{"compound": "unsupported 6-cation-layer (100) slab cleaved from ferroelectric o-ZrO₂ (Pca21)", "system": "clean slab at -3% equibiaxial strain, polar axis along [001]", "method": "r²SCAN+rVV10", "remark": "not checked against measurements", "effective CN in cation plane 1, numbered from the surface inward and averaged over both faces": 4.8, "effective CN in cation plane 2, numbered from the surface inward and averaged over both faces": 6.3, "effective CN in cation plane 3, numbered from the surface inward and averaged over both faces": 6.6}
{"compound": "freestanding (110)-oriented tetragonal HfO₂ (P42/nmc) thin film with a thickness of 6 cation layers", "system": "planes indexed in a 3.6 × 3.6 × 5.2 Å lattice, strained by +3% along both in-plane axes, bare surfaces, constrained to retain its symmetry", "method": "r²SCAN+rVV10", "remark": "not checked against measurements; keeps its phase only while its symmetry is held", "effective CN in cation plane 1, numbered from the surface inward and averaged over both faces": 5.0, "effective CN in cation plane 2, numbered from the surface inward and averaged over both faces": 5.9, "effective CN in cation plane 3, numbered from the surface inward and averaged over both faces": 5.9}
{"compound": "vacuum-separated Hf₀.₅Zr₀.₅O₂ (-111) slab containing 5 cation layers and constructed from the monoclinic structure (space group P21/c)", "system": "Hf and Zr on alternate atomic planes, top and bottom surfaces each with 2 × (2 F in place of one O) per 44 Å² cell", "method": "r²SCAN+rVV10", "remark": "not checked against measurements", "layer-resolved ECoN, cation layer 1 from the higher-E_vac surface": 6.1, "layer-resolved ECoN, cation layer 2 from the higher-E_vac surface": 6.7, "layer-resolved ECoN, cation layer 3 from the higher-E_vac surface": 6.7, "layer-resolved ECoN, cation layer 4 from the higher-E_vac surface": 6.7, "layer-resolved ECoN, cation layer 5 from the higher-E_vac surface": 6.7}
{"compound": "free-standing brookite TiO₂ nanosheet with (100) faces and 6 cation layers", "system": "indexed with a = 9.2 Å, b = 5.4 Å, c = 5.1 Å, coverage of 1 HF per 28 Å² on each surface", "method": "r²SCAN+rVV10", "remark": "not checked against measurements", "effective CN in cation plane 1, numbered from the surface inward and averaged over both faces": 4.9, "effective CN in cation plane 2, numbered from the surface inward and averaged over both faces": 5.9, "effective CN in cation plane 3, numbered from the surface inward and averaged over both faces": 5.8}